{"compound": "La2Ni4ZnSi3", "space_group": "P-4m2", "method": "r²SCAN with spin-orbit coupling", "band gap calculated with r2SCAN including spin-orbit coupling [eV]": 0.00}